Computed values

We ran r2SCAN on C at the Σ7 (321)[-111] symmetric tilt grain boundary in bcc Mo (one solute atom per 0.93 nm²) (remark: only its sign was checked against measurements) and found that its Rice-Wang change in the work of separation per solute atom (negative if embrittling) (solute at its most stable site on either fracture surface) is 0.25 eV and its change in the work of separation per area (solute at its most stable site on either fracture surface) is 0.04 J/m².

We ran r2SCAN on substitutional Ti at the Ni site of the Σ5 (310)[001] symmetric tilt grain boundary in CsCl-type NiAl (0.78 nm² per solute atom) (remark: not checked against measurements; the host has moments that may be an artifact) and found that its Rice-Wang change in the work of separation per solute atom (negative if embrittling) (solute at its most stable site on either fracture surface) is -0.15 eV, its change in the work of separation per area (solute at its most stable site on either fracture surface) is -0.03 J/m² and its free-surface segregation energy from a substitutional site in bulk NiAl (negative if bound) (solute at its most stable site on either fracture surface) is -1.82 eV.